First-principles data

monoclinic C6H4BrNO (space group P21/c, monoclinic) / HSE06+D3 / shortest N–neighbor distance in the first coordination shell: 1.308 Å / distance from N to its farthest first-shell neighbor: 1.341 Å